First-principles data

At the r2SCAN+rVV10 level, Sc5SbTe4 (space group R-3m) shows an E_surf for the lowest-energy termination of the most easily formed face of 0.65 J/m^2 and a Φ (lowest-energy face, lowest-energy termination) of 3.91 eV. At the r2SCAN meta-GGA level, Pd6MnNb (space group P4/mmm) shows an E_surf for the lowest-energy termination of the most easily formed face of 1.50 J/m^2 and a Φ (lowest-energy face, lowest-energy termination) of 4.42 eV. According to r2SCAN meta-GGA, MoVSi4 (space group P2) has an E_surf for the lowest-energy termination of the most easily formed face of 2.05 J/m^2 and a Φ (lowest-energy face, lowest-energy termination) of 4.74 eV. According to r2SCAN meta-GGA, AlThGe (space group Cmcm) has an E_surf for the lowest-energy termination of the most easily formed face of 1.03 J/m^2. At the r2SCAN+rVV10 level, FeYSi (space group P4/nmm) shows an E_surf for the lowest-energy termination of the most easily formed face of 0.99 J/m^2 and a Φ (lowest-energy face, lowest-energy termination) of 2.95 eV. According to r2SCAN meta-GGA, Ga2CuSc3 (space group P-3m1) has an E_surf for the lowest-energy termination of the most easily formed face of 1.34 J/m^2. According to r2SCAN meta-GGA, Ga7Cu5Sr (space group Imm2) has an E_surf for the lowest-energy termination of the most easily formed face of 0.67 J/m^2 and a Φ (lowest-energy face, lowest-energy termination) of 3.56 eV. At the r2SCAN meta-GGA level, Nb3GaC (space group Cmcm) shows an E_surf for the lowest-energy termination of the most easily formed face of 2.18 J/m^2 and a Φ (lowest-energy face, lowest-energy termination) of 4.39 eV. At the r2SCAN+rVV10 level, costibite CoSbS (space group Pmn21) shows an E_surf for the lowest-energy termination of the most easily formed face of 0.86 J/m^2. According to r2SCAN meta-GGA, WTa3 (space group Immm) has an E_surf for the lowest-energy termination of the most easily formed face of 2.66 J/m^2 and a Φ (lowest-energy face, lowest-energy termination) of 4.93 eV. According to r2SCAN meta-GGA, Ca3Rh7B2 (space group R-3m) has an E_surf for the lowest-energy termination of the most easily formed face of 1.14 J/m^2 and a Φ (lowest-energy face, lowest-energy termination) of 2.23 eV. At the r2SCAN meta-GGA level, Ga3Ca2 (space group Cmcm) shows an E_surf for the lowest-energy termination of the most easily formed face of 0.50 J/m^2 and a Φ (lowest-energy face, lowest-energy termination) of 2.79 eV.